First-principles data

* Mn-Au-Al compound MnAu$_5$Al (P4/mmm), Re$_\text{Mn}$ center, 1 of 4 replaced: DFT (PBEsol) (remark: doubtful) total spin moment m$_s$ of the cell 2.638 μ_B
* W4AlSe8 (F-43m), Br substituting for Se (4-fold site), 1 in 16: r2SCAN meta-GGA (remark: doubtful: the cell's symmetry or starting geometry may have kept it from a lower structure) energy of substitution 0.28 eV
* barium copper chromium telluride (BaCuCrTe$_3$) (P2$_1$/m), Te$_\text{i}^{0}$ center, 24-atom simulation cell: BEEF-vdW total spin moment m$_s$ of the cell 12 μ_B, maximum site-projected spin moment 3.180 μ_B
* stannite CZTS, Re-on-Sn substitution, site fraction 1/5: r2SCAN meta-GGA energy of substitution 1.62 eV
* tin disulfide (SnS$_2$) (R$\bar{3}$m), Pd$_\text{Sn}$ center (site 2 of 2), 1 of 12 replaced: r²SCAN+D3(BJ) calculated width of the largest electronic gap close to E$_F$ 1.250 eV, calculated HOMO-LUMO energy gap ΔE$_{HL}$ 1.250 eV; vs measured: undoped SnS2 (hexagonal, P-3m1): band gap = 2.3 eV
* W-Mo compound WMo$_{11}$ (Immm), W$_\text{Mo}^{0}$ center (site 2 of 5), 24-atom supercell, Mo-rich conditions: PET-OMat-S (machine-learned potential) E$_{form}$ 0.01 eV
* Zr$_4$S$_7$Se (Cm), nanosheet, 2 monolayers: r²SCAN+D3(BJ) calculated energy gap 1.31 eV
* VOF (P41212), (001) surface, 6.1 Å film: DFT-LDA (remark: doubtful: it includes the strain energy of another functional's geometry) specific surface energy 1.50 J m⁻²
* cupric oxide (CuO) (P4$_2$/mmc), P$_\text{O}$ center, P doping level: 12.5%: DFT (PBEsol) density of electronic states g(E) within roughly 0.4 eV on either side of the Fermi level 0.463 states/eV per atom
* Pb6S5Te (C2/m), neutral S vacancy (site 2 of 3), 36-atom cell, from the pure elements: DFT (PBEsol) E$_{form}$ 2.28 eV
* Zr-Pd compound ZrPd$_3$ (Pm$\bar{3}$m): DFT (PBEsol) (remark: doubtful: the average over energy may be far from the value at the Fermi level itself, and can even change the other way) density of electronic states g(E) within roughly 0.4 eV on either side of the Fermi level 0.657 states/eV per atom
* strontium magnesium palladium germanide (SrMgPdGe$_2$) (I$\bar{4}$m2), Ag$_\text{Pd}$ center, 1 of 5 replaced: WC (remark: doubtful: it includes the strain energy of another functional's geometry) energy of substitution 0.60 eV